Simulation summary

When orthorhombic Ti6C (#65) is calculated with revTPSS, the volume is 15.3 Å³/atom.
When orthorhombic Be2PN3 (#36) (-0.75% uniaxial strain along [001]) is calculated with r²SCAN (remark: without LO-TO splitting), the top optical phonon is 1029 cm-1.